Relaxed structures from a DFT study of the reaction Si-O + HCl → Si-Cl + H-O of one molecule with one Si-O bond in amorphous Zn2SiO4

They can include metastable forms, forms that only their symmetry keeps from distorting, and reference structures, such as a clean host or a free molecule. Many lattices were held, and may come from another functional. Learned potentials proposed many of the starting structures, and made any amorphous part.

A cell of the film after the reaction (1 Cl, 1 H, 64 O, 16 Si and 32 Zn atoms), relaxed in r2SCAN+rVV10:
114
Lattice="10.739 0.0169 0.0039 0.0152 11.0686 -0.0798 0.0043 -0.0804 10.8331" pbc="T T T"
O 0.892 0.702 0.039
O 3.55 0.143 0.196
Zn 6.086 8.189 0.194
O 10.192 8.924 0.168
Si 2.647 7.14 0.345
Si 3.241 4.219 0.398
O 8.194 7.086 0.414
O 9.576 2.883 0.576
Si 7.444 0.064 0.697
O 6.566 1.421 0.665
Zn 0.813 2.535 0.891
O 2.88 5.672 1.037
O 10.568 6.429 1.062
Si 9.566 7.734 1.075
O 6.479 9.902 1.093
Zn 10.492 10.625 1.052
Zn 3.326 9.536 1.176
Zn 4.583 1.381 1.322
O 3.829 3.257 1.555
O 6.684 4.143 1.618
O 8.71 0.164 1.741
O 5.771 7.085 1.693
O 2.152 7.981 1.656
Zn 7.448 5.903 1.874
Zn 8.314 3.137 2.043
O 0.859 4.152 2.078
Si 10.665 5.454 2.355
Zn 5.042 4.398 2.648
O 9.322 8.195 2.613
O 1.452 1.668 2.721
O 3.046 10.563 2.725
O 9.138 4.966 2.794
Zn 6.081 10.051 2.992
O 0.367 10.415 2.974
O 5.432 0.847 3.058
Zn 2.417 6.725 3.329
Si 5.351 7.138 3.251
Si 1.7 0.231 3.414
O 4.194 6.009 3.494
O 7.819 2.091 3.613
O 0.557 6.28 3.601
Zn 8.825 0.012 3.661
Zn 1.453 3.276 3.688
O 4.883 8.635 3.695
Zn 0.211 8.545 3.764
O 6.745 6.602 3.916
Si 6.23 1.885 4.015
O 5.38 3.251 4.15
O 7.447 9.829 4.325
Zn 8.259 8.056 4.351
Zn 3.483 9.718 4.488
O 2.007 8.317 4.637
Zn 9.401 4.992 4.836
O 2.162 0.228 4.988
O 10.614 3.468 5.101
O 2.329 4.046 5.198
O 9.508 0.684 5.368
O 9.966 9.134 5.412
O 6.347 1.215 5.488
Zn 8.789 2.433 5.475
O 8.841 6.642 5.512
Zn 4.147 3.54 5.592
Zn 6.956 5.85 5.736
O 7.951 4.042 6.006
Si 1.014 3.952 6.226
O 3.147 6.657 6.153
Si 2.279 8.022 6.232
Zn 6.754 9.798 6.194
Si 9.809 10.478 6.29
O 5.213 5.001 6.518
O 6.534 7.884 6.536
O 4.186 2.03 6.822
Zn 10.141 7.09 6.797
O 3.243 9.265 6.759
Zn 2.272 -0.019 6.906
O 0.464 5.285 6.94
Si 5.604 1.252 6.96
Si 3.985 5.795 7.232
O 1.348 2.824 7.324
O 1.071 7.951 7.253
O 8.473 10.352 7.28
O 0.32 10.811 7.26
O 5.536 10.788 7.33
Zn 7.118 4.001 7.771
O 6.669 2.081 7.888
O 3.047 4.775 8.027
Si 6.291 7.339 8.024
Zn 0.421 1.454 8.245
O 7.145 5.976 8.247
O 4.652 7.009 8.17
Zn 8.003 0.882 8.548
Zn 3.195 2.787 8.462
O 9.538 7.646 8.611
O 2.385 0.888 8.698
O 9.508 2.125 8.835
Zn 3.557 8.629 8.766
Zn 1.213 5.14 8.872
Zn 8.439 9.146 8.994
Zn 0.538 8.3 9.247
O 6.57 8.417 9.194
O 10.155 4.688 9.531
Zn 8.718 6.079 9.483
O 2.018 9.575 9.573
H 4.794 1.334 9.655
O 7.77 3.855 9.71
O 4.651 2.283 9.796
O 1.789 6.826 9.824
Si 9.307 3.354 9.896
O 8.102 10.765 9.983
Si 2.222 0.056 10.089
Cl 4.912 4.992 10.187
O 2.085 3.5 10.322
Zn 6.281 3.094 10.679
O 3.959 8.021 10.7

A cell of the film after the reaction (1 Cl, 1 H, 64 O, 16 Si and 32 Zn atoms), relaxed in r2SCAN+rVV10:
114
Lattice="10.739 0.0169 0.0039 0.0152 11.0686 -0.0798 0.0043 -0.0804 10.8331" pbc="T T T"
Si 3.354 3.928 0.136
O 3.521 0.234 0.193
Si 2.979 7.011 0.208
Zn 6.203 8.132 0.198
O 10.356 8.926 0.196
O 8.288 6.739 0.428
Cl 6.421 1.623 0.46
O 3.581 5.515 0.498
O 9.528 2.905 0.617
Si 7.488 10.489 0.681
Zn 0.782 2.631 0.881
O 8.008 8.972 0.916
Zn 10.662 10.599 0.989
Si 9.379 7.892 1.083
Zn 3.588 9.512 1.08
O 5.923 10.118 1.117
O 10.582 6.645 1.169
Zn 4.259 1.273 1.646
O 3.678 3.171 1.561
O 6.567 4.383 1.566
O 2.579 7.725 1.62
O 5.731 7.182 1.75
O 8.506 0.17 1.915
Zn 8.245 3.424 1.987
O 0.901 4.302 2.039
Zn 7.448 6.04 2.017
H 8.221 1.047 2.306
Si 10.669 5.579 2.351
Zn 4.871 4.421 2.541
O 3.006 10.561 2.608
O 1.415 1.684 2.69
O 9.161 5.035 2.836
O 9.373 8.213 2.758
O 0.358 10.394 2.927
Zn 6.044 10.063 3.076
O 5.355 0.846 3.234
Zn 2.426 6.732 3.341
Si 5.306 7.152 3.299
Si 1.684 0.236 3.359
O 7.768 2.177 3.421
O 4.174 5.994 3.514
Zn 1.452 3.342 3.614
O 0.58 6.275 3.69
Zn 9.169 10.488 3.692
O 4.871 8.63 3.823
Zn 0.225 8.337 3.884
Si 6.237 1.968 4.006
O 6.711 6.586 3.951
O 5.375 3.327 4.067
O 7.435 9.767 4.34
Zn 8.19 7.966 4.385
Zn 3.462 9.748 4.452
O 2.036 8.328 4.664
O 2.177 0.218 4.923
Zn 9.454 5 4.87
O 10.633 3.449 5.048
O 2.335 4.055 5.16
O 9.51 0.668 5.322
Zn 8.783 2.391 5.326
O 9.979 9.222 5.395
O 6.508 1.424 5.517
Zn 4.159 3.587 5.524
O 8.87 6.638 5.57
Zn 6.967 5.807 5.766
O 7.975 4.004 5.943
Si 1.025 3.914 6.188
O 3.219 6.701 6.19
Zn 6.806 9.756 6.216
Si 2.311 8.039 6.267
Si 9.83 10.542 6.33
O 5.217 4.972 6.514
O 6.532 7.853 6.54
O 4.21 2.04 6.744
O 3.246 9.307 6.782
Zn 2.279 0.06 6.872
Si 5.641 1.287 6.925
O 0.47 5.222 6.943
Zn 10.184 7.005 6.881
O 1.379 2.751 7.241
O 5.546 10.8 7.188
Si 4.019 5.788 7.258
O 1.084 7.941 7.259
O 8.498 10.389 7.317
O 0.355 10.881 7.266
Zn 7.193 3.94 7.714
O 6.574 2.083 8.005
O 3.042 4.788 8.022
Si 6.343 7.285 8.031
O 7.211 5.924 8.189
O 4.726 6.919 8.243
Zn 0.435 1.5 8.323
Zn 3.233 2.802 8.332
O 2.467 0.944 8.68
Zn 7.914 0.888 8.68
O 9.619 7.607 8.672
Zn 3.681 8.758 8.695
O 9.475 2.089 8.882
Zn 1.258 5.092 8.923
Zn 8.529 9.124 8.969
O 6.663 8.372 9.176
Zn 0.644 8.22 9.368
O 10.214 4.629 9.535
Zn 8.781 6.026 9.493
O 2.075 9.611 9.538
O 7.808 3.915 9.663
Si 9.312 3.345 9.914
O 4.476 3.424 9.862
O 1.893 6.759 9.854
O 8.075 10.701 10.023
Si 2.242 0.093 10.057
O 1.933 3.444 10.32
O 4.12 8.067 10.523
Zn 6.177 3.754 10.591
O 0.872 0.674 10.783

A cell of the film after the gas was taken out (64 O, 16 Si and 32 Zn atoms), relaxed in r2SCAN+rVV10:
112
Lattice="10.739 0.0169 0.0039 0.0152 11.0686 -0.0798 0.0043 -0.0804 10.8331" pbc="T T T"
O 0.88 0.755 0.046
Si 3.385 3.912 0.122
Si 3.017 6.976 0.181
Zn 6.2 8.293 0.209
O 3.49 0.228 0.326
O 10.622 8.851 0.348
O 3.7 5.502 0.366
O 9.512 2.914 0.519
O 8.398 6.633 0.458
O 8.203 8.923 0.553
Zn 0.745 2.648 0.749
Si 7.772 10.487 0.674
Si 9.518 7.792 1.051
Zn 3.367 9.442 1.125
O 6.209 10.297 1.098
Zn 10.632 10.598 1.128
O 10.685 6.502 1.152
O 3.673 3.254 1.595
O 6.633 4.129 1.586
O 2.59 7.613 1.62
O 5.842 7.16 1.68
O 8.783 0.172 1.778
Zn 3.839 1.314 1.909
Zn 7.495 5.891 1.971
Zn 8.378 3.221 2.054
O 0.858 4.12 2.057
Si 10.685 5.459 2.355
Zn 4.923 4.415 2.56
O 9.396 8.125 2.691
O 1.851 1.584 2.82
O 9.171 4.93 2.84
O 3.124 10.392 2.768
Zn 5.987 10.18 3.013
O 5.386 1.008 3.083
O 0.448 10.427 3.061
Si 5.383 7.148 3.228
Zn 2.409 6.678 3.381
Si 1.826 0.12 3.522
O 4.219 6.021 3.453
O 7.84 2.129 3.566
Zn 1.499 3.262 3.637
Zn 8.78 0.062 3.697
O 0.584 6.143 3.696
Zn 0.195 8.535 3.845
O 4.968 8.627 3.762
O 6.77 6.568 3.893
Si 6.256 2.013 4.011
O 5.458 3.409 4.131
Zn 8.238 8.069 4.301
O 7.42 9.863 4.294
O 2.003 8.237 4.696
Zn 3.582 9.588 4.651
Zn 9.576 5.098 4.895
O 2.301 0.085 5.079
O 10.667 3.447 5.058
O 2.369 4.063 5.161
O 9.522 0.715 5.374
Zn 8.852 2.491 5.447
O 6.408 1.358 5.49
Zn 4.185 3.609 5.545
O 8.859 6.706 5.534
O 9.967 9.164 5.484
Zn 7.017 5.849 5.721
O 8.014 4.075 6.014
Si 1.055 3.956 6.185
O 3.222 6.611 6.215
Zn 6.776 9.758 6.177
Si 2.288 7.932 6.294
Si 9.805 10.528 6.327
O 6.508 7.851 6.524
O 5.273 4.952 6.591
O 4.158 2.05 6.741
O 3.266 9.189 6.793
Si 5.562 1.257 6.903
O 0.492 5.292 6.883
Zn 10.101 7.229 6.852
Zn 2.292 10.978 6.927
O 5.447 10.763 7.14
O 1.389 2.824 7.277
Si 4.052 5.762 7.315
O 1.097 7.91 7.326
O 8.447 10.419 7.29
O 0.323 10.856 7.292
Zn 7.055 3.986 7.7
O 6.501 2.069 7.966
Si 6.342 7.325 8.037
O 3.096 4.77 8.111
Zn 0.449 1.508 8.256
Zn 3.219 2.784 8.339
O 7.222 5.983 8.251
O 4.733 6.925 8.27
Zn 7.939 0.963 8.544
O 2.446 0.947 8.736
O 9.598 7.756 8.697
Zn 3.729 8.748 8.723
O 9.497 2.14 8.77
Zn 1.225 5.139 8.865
Zn 8.445 9.235 9.029
O 6.589 8.473 9.14
O 10.145 4.668 9.448
Zn 0.67 8.257 9.398
Zn 8.797 6.12 9.456
O 2.124 9.638 9.549
O 7.716 3.789 9.621
Si 9.269 3.365 9.828
O 1.932 6.764 9.823
O 4.508 3.207 9.935
O 8.015 10.945 10.005
Si 2.244 0.107 10.131
O 1.953 3.484 10.3
Zn 6.18 3.586 10.647
O 4.124 8.104 10.569

A cell of the film with the gas or its products, at a minimum along the reaction's path (1 Cl, 1 H, 64 O, 16 Si and 32 Zn atoms), relaxed in r2SCAN+rVV10:
114
Lattice="11.0656 0.1353 -0.1049 0.1391 10.9908 -0.0523 -0.1065 -0.0518 11.2857" pbc="T T T"
Zn 9.013 7.846 -0.094
O 10.962 7.542 0.192
O 2.369 6.281 0.283
O 10.156 10.371 0.271
O 6.448 2.023 0.43
O 4.336 7.861 0.412
O 0.194 4.681 0.487
O 7.566 6.641 0.452
Zn 0.822 9.28 0.517
O 8.585 3.571 0.727
Zn 6.297 8.337 0.69
O 8.073 9.162 1.093
O 3.491 1.416 1.152
Zn 1.943 2.618 1.38
Zn 7.666 5.074 1.571
Si 9.224 10.161 1.625
Zn 3.438 8.237 2.055
O 8.488 0.566 2.223
Zn 6.992 1.816 2.307
O 2.985 4.238 2.277
Zn 10.831 4.626 2.268
O 1.692 8.999 2.268
O 4.772 10.368 2.409
Si 3.873 0.807 2.614
O 6.147 4.79 2.659
O 0.967 6.041 2.679
O 5.558 8.142 2.764
O 10.222 9.54 2.783
O 0.705 2.884 2.854
O 9.103 4.976 2.933
Zn 4.664 3.712 3.051
Zn 0.221 7.777 3.079
O 5.054 1.784 3.229
Si 2.393 5.447 3.212
H 9.107 5.903 3.213
O 3.452 6.699 3.339
Zn 5.634 6.369 3.494
Cl 8.097 7.608 3.549
Zn 0.989 10.417 3.512
O 2.596 0.621 3.567
Si 5.505 9.521 3.641
Zn 8.889 0.781 4.114
O 10.815 1.056 4.146
O 7.596 2.358 4.106
O 6.873 10.16 4.147
Si 0.408 2.39 4.394
Zn 8.581 3.864 4.691
O 2.148 4.948 4.731
O 10.614 6.991 4.762
O 10.509 3.676 4.926
O 4.518 9.332 4.955
Zn 5.898 2.065 5.112
O 4.745 3.67 5.156
Zn 3.714 7.54 5.189
Si 9.08 7.011 5.26
O 1.625 2.256 5.486
Zn 0.379 5.242 5.471
O 5.242 6.307 5.463
O 1.449 9.945 5.475
Zn 2.497 0.528 5.595
O 8.438 5.577 5.632
Zn 7.485 9.485 5.836
O 8.946 10.998 5.841
Zn 2.619 3.676 6.17
Si 5.062 4.885 6.222
O 2.162 7.446 6.315
O 8.8 8.128 6.371
O 6.3 0.791 6.466
Si 1.726 8.967 6.751
Si 7.835 0.935 6.94
O 8.43 2.436 6.947
Zn 4.902 10.232 6.89
O 3.76 1.081 6.975
O 6.234 4.422 7.23
O 3.74 4.873 7.245
Zn 10.27 10.555 7.244
O 0.989 4.9 7.307
Zn 7.808 5.483 7.511
O 6.418 9.134 7.453
O 3.004 9.587 7.542
O 0.325 8.871 7.632
Zn 2.482 6.28 7.884
O 9.655 5.935 8.075
Zn 9.869 7.872 8.061
O 8.337 11.046 8.191
Si 10.986 5.075 8.433
Zn 9.545 2.26 8.452
Si 3.533 1.244 8.579
O 6.896 6.804 8.617
O 1.944 1.32 8.878
Zn 5.118 4.101 8.901
Si 6.944 8.433 8.851
O 10.658 0.583 8.971
O 10.608 3.671 9.092
O 4.217 2.518 9.316
O 3.105 7.416 9.34
O 8.594 8.651 9.337
O 4.214 0.052 9.494
Zn 3.351 9.365 9.506
O 0.734 5.902 9.581
O 6.895 3.914 9.9
Si 0.959 0.658 9.988
Zn 9.076 10.816 9.956
O 6.059 8.871 10.099
O 8.605 1.839 10.19
O 4.598 5.47 10.329
Zn 6.544 5.842 10.268
O 1.698 10.206 10.444
Si 3.599 6.679 10.714
Zn 4.686 1.356 10.945
Si 7.51 2.806 10.904
Zn 10.245 3.115 11.023
O 0.687 1.712 11.225
Si 0.69 6.026 11.22

A cell of the film after the reaction (1 Cl, 1 H, 64 O, 16 Si and 32 Zn atoms), relaxed in r2SCAN+rVV10:
114
Lattice="11.0656 0.1353 -0.1049 0.1391 10.9908 -0.0523 -0.1065 -0.0518 11.2857" pbc="T T T"
Si 0.742 6.109 0.052
O 2.339 6.308 0.302
O 10.154 10.384 0.261
O 7.584 6.686 0.42
O 10.927 7.573 0.373
O 4.304 7.906 0.37
O 6.412 2.051 0.478
Zn 0.826 9.313 0.534
O 0.166 4.704 0.622
O 8.55 3.653 0.703
Zn 6.286 8.37 0.674
O 8.057 9.214 1.073
O 3.463 1.44 1.162
Zn 1.891 2.635 1.436
Si 9.22 10.185 1.616
Zn 7.771 5.232 1.666
Zn 3.421 8.201 2.046
O 8.521 0.612 2.203
Zn 6.95 1.742 2.343
O 2.976 4.241 2.303
O 1.693 9.005 2.27
Zn 10.821 4.743 2.445
O 4.856 10.417 2.385
O 6.115 4.858 2.531
Si 3.877 0.811 2.605
H 8.896 3.613 2.701
O 1.008 6.076 2.704
O 5.558 8.145 2.729
O 10.202 9.572 2.796
O 0.687 2.923 2.938
Zn 4.706 3.73 2.945
O 9.043 4.514 3.047
Zn 0.169 7.78 3.047
O 5.033 1.812 3.238
Si 2.413 5.451 3.249
Cl 8.184 7.382 3.34
O 3.479 6.699 3.363
Zn 5.646 6.375 3.493
Zn 0.992 10.416 3.514
O 2.614 0.579 3.558
Si 5.56 9.525 3.601
Zn 8.902 0.703 4.116
O 7.602 2.282 4.14
O 6.971 10.089 4.086
O 10.823 1.048 4.195
Si 0.431 2.377 4.464
O 10.616 6.861 4.733
O 2.163 4.949 4.765
O 4.581 9.367 4.93
Zn 5.883 2.082 5.108
Zn 8.62 3.635 5.084
O 10.57 3.617 5.119
O 4.779 3.711 5.139
Si 9.056 6.854 5.128
Zn 3.757 7.588 5.188
O 1.482 9.932 5.442
O 1.702 2.219 5.485
O 5.288 6.345 5.467
Zn 2.55 0.486 5.585
Zn 0.43 5.205 5.596
O 8.361 5.487 5.613
Zn 7.51 9.414 5.787
O 8.959 10.952 5.874
Zn 2.801 3.604 6.049
Si 5.105 4.921 6.22
O 8.756 8.013 6.211
O 2.19 7.455 6.293
O 6.294 0.766 6.419
Si 1.736 8.968 6.727
Si 7.819 0.905 6.918
O 8.424 2.42 6.892
Zn 4.936 10.257 6.898
O 3.772 1.099 6.99
O 6.256 4.431 7.234
O 3.767 4.881 7.219
Zn 10.314 10.628 7.28
O 1.002 4.979 7.446
O 6.451 9.146 7.435
Zn 7.767 5.594 7.496
O 3.008 9.602 7.523
O 0.32 8.894 7.587
Zn 2.497 6.273 7.855
Zn 9.831 7.905 7.913
O 9.624 5.976 8.011
O 8.157 0.127 8.275
Zn 9.438 2.32 8.502
Si 10.929 5.148 8.505
Si 3.513 1.26 8.591
O 6.844 6.834 8.651
O 1.921 1.346 8.88
Zn 5.079 4.128 8.891
Si 6.949 8.464 8.852
O 10.624 0.646 8.983
O 10.508 3.737 9.136
O 4.206 2.529 9.323
O 3.034 7.426 9.327
O 8.614 8.664 9.277
O 4.176 0.062 9.512
Zn 3.291 9.385 9.498
O 0.551 5.989 9.711
O 6.828 3.921 9.911
Si 0.929 0.709 10
Zn 9.04 10.853 9.974
O 6.097 8.95 10.102
O 8.544 1.86 10.225
O 4.554 5.499 10.315
Zn 6.511 5.836 10.304
O 1.659 10.245 10.44
Si 3.55 6.702 10.702
Si 7.457 2.843 10.936
Zn 4.664 1.377 10.956
Zn 10.216 3.189 11.072
O 0.657 1.76 11.238
Zn 8.909 7.853 11.157

A cell of the film after the reaction (1 Cl, 1 H, 64 O, 16 Si and 32 Zn atoms), relaxed in r2SCAN+rVV10:
114
Lattice="11.0656 0.1353 -0.1049 0.1391 10.9908 -0.0523 -0.1065 -0.0518 11.2857" pbc="T T T"
Si 7.811 3.067 -0.02
O 10.139 10.211 0.144
O 10.958 7.48 0.214
O 2.391 6.334 0.314
Zn 0.849 9.319 0.354
O 0.182 4.689 0.517
O 4.44 7.956 0.451
O 6.591 2.171 0.627
O 7.538 6.881 0.627
O 7.814 9.525 0.842
O 3.588 1.308 1.276
O 8.493 3.774 1.315
Zn 6.322 8.389 1.28
H 9.628 1.274 1.437
Zn 1.969 2.399 1.477
Si 9.169 10.131 1.501
Zn 7.69 5.48 1.894
O 9.012 0.765 1.99
Zn 3.232 8.007 2.064
O 1.547 8.986 2.105
Zn 10.488 4.511 2.28
O 2.879 3.969 2.355
Zn 11.107 7.766 2.416
Zn 7.047 2.682 2.529
O 9.915 9.199 2.585
O 0.84 5.906 2.747
O 4.822 10.346 2.662
Si 4.013 0.827 2.768
O 0.552 2.801 2.772
O 6.238 4.703 2.904
O 5.487 8.015 2.999
Si 2.281 5.268 3.142
O 9.237 5.747 3.085
O 3.472 6.359 3.088
O 5.119 1.892 3.324
Zn 4.574 3.834 3.29
Cl 7.477 10.428 3.609
Zn 1.459 10.196 3.673
O 2.731 0.674 3.754
Zn 6.016 6.359 3.926
Si 4.792 9.214 3.859
O 3.237 8.825 4.117
Zn 9.035 0.785 4.236
O 10.934 0.94 4.172
O 7.744 2.314 4.251
O 7.676 7.437 4.25
Si 0.416 2.332 4.352
Si 8.861 6.406 4.53
O 10.527 3.687 4.811
O 2.14 5.011 4.762
Zn 3.352 7.024 5.009
Zn 5.952 2 5.16
O 10.239 7.026 5.179
O 4.789 3.6 5.324
O 5.426 9.409 5.323
Zn 8.691 3.486 5.412
Zn 0.321 5.351 5.389
Zn 7.363 9.005 5.357
O 1.611 2.295 5.489
O 8.228 5.319 5.578
O 5.052 6.225 5.633
Zn 2.609 0.666 5.809
O 1.396 10.145 5.753
O 9.169 11.06 6.146
Zn 2.397 3.752 6.338
O 6.44 0.677 6.422
Si 4.982 4.801 6.419
O 2.092 7.411 6.399
Si 1.814 8.953 6.848
O 8.396 2.477 7.033
O 8.133 8.363 6.968
Zn 10.843 10.801 6.981
Si 7.892 0.899 7.066
Zn 10.005 7.774 7.075
Zn 5.159 10.299 7.077
O 3.939 1.098 7.153
O 0.948 4.939 7.232
O 6.185 4.467 7.45
O 3.64 4.783 7.393
Zn 7.795 5.575 7.475
O 3.111 9.571 7.563
O 0.37 8.846 7.661
O 9.674 6.017 7.965
Zn 2.498 6.289 7.987
Si 10.953 5.119 8.357
Si 7.336 8.36 8.423
O 6.003 9.226 8.402
O 7.929 0.562 8.636
Si 3.653 1.283 8.75
Zn 9.288 2.252 8.725
O 2.026 1.353 8.848
O 6.983 6.795 8.752
O 10.697 0.616 8.906
O 10.585 3.678 8.935
Zn 5.315 4.083 9.169
O 3.21 7.412 9.402
O 4.31 2.554 9.52
O 8.565 8.739 9.454
Zn 3.529 9.357 9.467
O 0.789 5.823 9.567
O 4.235 0.103 9.738
Zn 9.175 10.586 9.757
Si 1.029 0.612 9.9
O 7.131 4.067 10.17
O 1.736 10.137 10.275
Zn 6.621 5.972 10.431
O 4.698 5.496 10.507
O 8.96 2.167 10.667
Zn 10.656 3.164 10.833
Si 3.688 6.721 10.797
Zn 4.864 1.406 11.145
O 0.837 1.585 11.214
Si 0.715 6 11.197
Zn 8.884 7.915 11.156

A cell of the film after the gas was taken out (64 O, 16 Si and 32 Zn atoms), relaxed in r2SCAN+rVV10:
112
Lattice="11.0656 0.1353 -0.1049 0.1391 10.9908 -0.0523 -0.1065 -0.0518 11.2857" pbc="T T T"
Zn 9.006 7.848 -0.091
O 0.845 1.778 -0.011
Si 0.809 6.089 -0.004
O 2.391 6.362 0.326
O 10.961 7.538 0.325
O 6.482 2.055 0.541
O 7.595 6.601 0.475
O 4.484 7.884 0.492
Zn 0.769 9.373 0.491
O 10.095 10.399 0.501
O 0.221 4.712 0.609
O 8.637 3.619 0.907
O 3.546 1.404 1.217
Zn 6.379 8.021 1.184
O 8.004 9.061 1.162
Zn 2.002 2.617 1.405
Zn 7.802 5.168 1.774
Si 9.132 10.018 1.791
Zn 3.381 8.153 2.176
O 1.65 9.023 2.183
O 3.018 4.175 2.294
Zn 6.967 1.77 2.41
Zn 10.736 4.673 2.422
O 8.265 0.328 2.464
O 5.037 10.547 2.558
Si 3.97 0.899 2.705
Zn 0.16 7.724 2.714
O 0.732 2.946 2.831
O 0.981 6.026 2.813
O 6.293 5.023 2.88
O 10.09 9.344 2.936
O 9.258 5.736 3.004
O 5.704 8.164 2.982
Zn 4.782 3.97 3.053
Si 2.419 5.38 3.227
O 5.074 1.994 3.274
O 3.536 6.548 3.275
Zn 1.152 10.334 3.559
O 2.697 0.666 3.651
Si 5.158 9.455 3.791
O 10.924 1.05 4.045
Zn 6.172 6.555 3.984
Zn 9.05 0.841 4.136
O 7.662 2.323 4.162
O 7.913 7.612 4.307
O 3.677 9.076 4.292
Si 0.5 2.388 4.357
Si 8.954 6.402 4.461
O 10.565 3.708 4.816
O 2.204 4.927 4.779
Zn 5.908 2.221 5.122
O 10.384 6.881 5.113
Zn 3.54 7.33 5.117
O 6.039 9.932 5.057
O 4.767 3.798 5.246
Zn 8.685 3.51 5.252
Zn 7.813 9.188 5.367
O 1.653 2.243 5.513
Zn 0.467 5.226 5.546
O 8.218 5.349 5.48
O 1.343 9.96 5.489
Zn 2.493 0.465 5.715
O 5.203 6.421 5.702
O 8.807 10.879 5.728
Zn 2.721 3.631 6.19
Si 5.067 4.953 6.376
O 2.075 7.402 6.364
O 6.375 1.164 6.622
Si 1.679 8.967 6.726
Si 7.939 0.934 6.85
O 8.767 2.347 6.855
Zn 5.362 10.522 6.947
Zn 10.159 7.465 6.985
O 3.818 1.053 7.053
O 8.5 8.502 7.112
O 6.255 4.483 7.37
O 1.058 4.835 7.396
O 3.743 4.858 7.376
Zn 7.837 5.571 7.424
O 2.902 9.64 7.51
O 0.284 8.757 7.6
Zn 9.983 10.179 7.65
O 9.712 5.816 7.893
Zn 2.494 6.292 7.959
O 6.13 9.264 8.106
O 8.255 0.2 8.251
Si 7.468 8.47 8.43
Si 11.003 5.029 8.476
Zn 9.601 2.149 8.573
Si 3.547 1.216 8.656
O 7.149 6.881 8.699
O 1.943 1.315 8.902
Zn 5.141 4.077 9.022
O 10.635 0.513 9.137
O 10.57 3.664 9.183
O 4.233 2.494 9.397
O 3.155 7.447 9.404
Zn 3.268 9.393 9.391
O 4.194 0.035 9.611
O 0.675 5.9 9.649
O 8.442 8.961 9.682
Si 0.976 0.663 10.04
O 6.932 3.934 10.03
Zn 6.604 5.874 10.246
Zn 8.986 10.858 10.161
O 8.634 1.869 10.345
O 4.651 5.516 10.389
O 1.72 10.212 10.47
Si 3.663 6.734 10.786
Zn 4.719 1.365 11.026
Si 7.554 2.863 11.062
Zn 10.309 3.148 11.124
